Formula & Symmetry & System & Functional & Remark & Result \\
\hline
Sc8Fe2InGa5 & I4/mmm & - & PET-OMat-S (machine-learned potential) & - & formation energy -0.47 eV atom⁻¹ \\
Co3Ni5Ge8 & Pm & Sb substituting for Ge (site 2 of 8), 1 in 16 & optB86b-vdW & doubtful: it includes the strain energy of another functional's geometry & substitution energy 0.40 eV \\